DFT results

Task: estimate the r2SCAN+rVV10 result for SiHMe3 adsorbed on hydroxylated bixbyite Y2O3(111), with 3.1 bridging OH per nm² (coverage 0.52 per nm², intact) (remark: at best metastable, as a reacted form is lower in r2SCAN+rVV10).
Answer: shortest bond from adsorbate H to surface Y 2.84 Å and maximum change in Si–H bond length upon adsorption 0.015 Å